{"formula": "LiCa2NSe", "sg": "P4/mmm", "xc": "r²SCAN", "formation energy per atom [eV atom⁻¹]": -1.4}
{"formula": "LaMnGa6", "sg": "P4/mmm, No. 123", "xc": "r²SCAN", "formation energy per atom [eV atom⁻¹]": -0.4}
{"formula": "Fe3OF5", "sg": "P1, No. 1", "xc": "r2SCAN+U", "formation energy per atom [eV atom⁻¹]": -2.4}
{"formula": "V4FeRh4", "sg": "I4/mmm, No. 139", "xc": "r²SCAN", "formation energy per atom [eV atom⁻¹]": -0.3}
{"formula": "rhombohedral PdAl", "experiment": "PdAl (phase not stated): formation enthalpy = -0.95 eV/atom", "xc": "r²SCAN", "formation energy per atom [eV atom⁻¹]": -0.9}
{"formula": "MnFeB", "sg": "Pmma, No. 51", "xc": "r²SCAN", "formation energy per atom [eV atom⁻¹]": -0.2}
{"formula": "MgRh5Zn6", "sg": "Immm, No. 71", "xc": "r²SCAN", "formation energy per atom [eV atom⁻¹]": -0.5}
{"formula": "ScIr5P", "sg": "P4/mmm, No. 123", "xc": "r²SCAN", "formation energy per atom [eV atom⁻¹]": -0.6}
{"formula": "C12H11N3O2", "sg": "P-1, No. 2", "xc": "r2SCAN+rVV10", "formation energy per atom [eV atom⁻¹]": -0.1}
{"formula": "Fe6CoPt5", "sg": "Immm, No. 71", "xc": "r²SCAN", "formation energy per atom [eV atom⁻¹]": -0.3}
{"formula": "La2Pd4Ga3Si", "sg": "P-4m2", "xc": "r²SCAN", "formation energy per atom [eV atom⁻¹]": -0.9}
{"formula": "Cu3Au2Zn3", "sg": "Pmmm", "xc": "r²SCAN", "formation energy per atom [eV atom⁻¹]": -0.1}
{"formula": "YICl2", "sg": "C2/m, No. 12", "xc": "r2SCAN+rVV10", "formation energy per atom [eV atom⁻¹]": -2.3}
{"formula": "PtTeICl", "sg": "P21/m, No. 11", "xc": "r2SCAN+rVV10", "formation energy per atom [eV atom⁻¹]": -0.5}
{"formula": "LiSc2Cl6", "sg": "R3, No. 146", "xc": "r²SCAN", "formation energy per atom [eV atom⁻¹]": -2.3}
{"formula": "Ru5Si3", "sg": "Pbam, No. 55", "xc": "r²SCAN", "formation energy per atom [eV atom⁻¹]": -0.5}
{"formula": "Zn2InCr3S8", "sg": "R-3m, No. 166", "xc": "r²SCAN", "formation energy per atom [eV atom⁻¹]": -1.0}
{"formula": "InGaSnF6", "sg": "P3m1", "xc": "r2SCAN+rVV10", "formation energy per atom [eV atom⁻¹]": -2.5}
{"formula": "W6Mn7", "sg": "R-3m", "xc": "r²SCAN", "formation energy per atom [eV atom⁻¹]": 0.1}
{"formula": "Cs3(B12H12)Br", "sg": "R-3m, No. 166", "xc": "r²SCAN", "formation energy per atom [eV atom⁻¹]": -0.5}
{"formula": "magnesium aluminate", "sg": "R3m, No. 160", "experiment": "MgAl2O4 (spinel, Fd-3m): formation enthalpy = -549.5 kcal/mol, or -3.404 eV/atom (298.15 K, activity-corrected Al-Mg melt equilibrium)", "xc": "r²SCAN", "formation energy per atom [eV atom⁻¹]": -3.2}
{"formula": "La4ZrP5", "sg": "I4, No. 79", "xc": "r2SCAN+rVV10", "formation energy per atom [eV atom⁻¹]": -1.7}
{"formula": "strontium metaborate", "sg": "Cc, No. 9", "xc": "r²SCAN", "formation energy per atom [eV atom⁻¹]": -2.9}
{"formula": "Rb4(O2)3", "sg": "Fdd2", "experiment": "Rb4(O2)3 (I-43d): formation enthalpy = -1.093 eV/atom (298 K)", "xc": "r²SCAN", "formation energy per atom [eV atom⁻¹]": -1.0}